DFT results

We ran vdW-DF-cx on a neutral Mo vacancy (site 1 of 2) in WMo₂S₆ (space group Cm) (cell size N_atoms = 27) and found that its total spin moment per cell is 0.002 μ_B and its largest on-site spin moment is 0.000 μ_B.
We ran DFT (PBE) on a neutral Ga vacancy in In₃GaN₄ (space group P3m1) (cell size N_atoms = 32) and found that its total spin moment per cell is 2.996 μ_B and its largest on-site spin moment is 0.494 μ_B.
When a neutral Ca vacancy in Na₂CaOF₂ (space group P4/mmm) (cell size N_atoms = 24) is calculated with DFT (PBEsol) (remark: doubtful), the total spin moment per cell is 2 μ_B.
When a neutral B-on-Fe antisite in calcite-type FeBO3 (space group R-3c) (40-atom cell) is calculated with r2SCAN meta-GGA, the total spin moment per cell is 5 μ_B and the largest on-site spin moment is 3.927 μ_B.
We ran LAK on a neutral N vacancy (site 5 of 6) in InAl₅N₆ (space group Cm) (cell size N_atoms = 36) (remark: doubtful) and found that its total spin moment per cell is 0.001 μ_B and its largest on-site spin moment is 0.000 μ_B.
We ran DFT (PBEsol) on I-site Te in KI (potassium iodide) (space group Immm) ((110)-oriented, in-plane biaxial strain of -2.25%, 1 of 16 sites doped) and found that its total spin moment per cell is 1 μ_B.
We ran DFT (PBE) on a neutral Ge vacancy (site 1 of 2) in HfZrGe2O8 (space group I-4) (24-atom cell) and found that its total spin moment per cell is 4 μ_B.
We ran r2SCAN meta-GGA on Nb substituting for Ti (6-fold site) in HfTiO4 (space group Cm) (25% Nb) and found that its total spin moment per cell is 1 μ_B and its largest on-site spin moment is 0.373 μ_B.
We ran DFT (PBE) on Si-site As in TiPtSi (space group Pnma) (dopant: As, 25%) (remark: doubtful) and found that its total spin moment per cell is 0.141 μ_B and its largest on-site spin moment is 0.043 μ_B.
We ran DFT (PBE) on a neutral Hf vacancy (4-fold site) in HfGe2N4 (space group R3m) (28-atom cell) (remark: doubtful: the moment doesn't fit the electron count, so bands are partly filled on this k-mesh) and found that its total spin moment per cell is 2.34 μ_B and its largest on-site spin moment is 0.477 μ_B.
We ran DFT-LDA on Tl-site Pb in TlPF₆ (thallium hexafluorophosphate) (space group R3̄m) (1 in every 4, with -1% equibiaxial strain parallel to (0001) in the ordered crystal's frame) and found that its total spin moment per cell is 1 μ_B and its largest on-site spin moment is 0.985 μ_B.
We ran PBE0 on O-site Cl (site 2 of 2) in BaSr₂Ti₃O₉ (space group P3̄m1) (1-in-18 replacement) (remark: doubtful) and found that its total spin moment per cell is 0.500 μ_B and its largest on-site spin moment is 0.120 μ_B.
We ran DFT-LDA on a neutral Ga vacancy in In₃GaSe₄ (space group P3m1) (cell size N_atoms = 32) (remark: doubtful: the moment doesn't fit the electron count, so bands are partly filled on this k-mesh) and found that its total spin moment per cell is 0.550 μ_B and its largest on-site spin moment is 0.071 μ_B.
When O-site N (next to 1 In and 3 Zn) in MgZn₂In₂O₆ (space group R3m) (dopant: N, 16.7%) is calculated with BLYP+D3 (remark: doubtful), the total spin moment per cell is 0.401 μ_B and the largest on-site spin moment is 0.287 μ_B.
We ran PBE+D3(BJ) on a neutral Ga vacancy (next to 1 Ga and 3 Se) in Ga2SeS (space group P-3m1) (32-atom cell) (remark: doubtful: the moment doesn't fit the electron count, so bands are partly filled on this k-mesh) and found that its total spin moment per cell is 0.778 μ_B and its largest on-site spin moment is 0.122 μ_B.
We ran DFT-LDA on Si-site In (next to 4 Si) in Si₅C₃ (space group P4̄3m) (1-in-20 replacement) (remark: doubtful: the moment doesn't fit the electron count, so bands are partly filled on this k-mesh) and found that its total spin moment per cell is 0.851 μ_B and its largest on-site spin moment is 0.145 μ_B.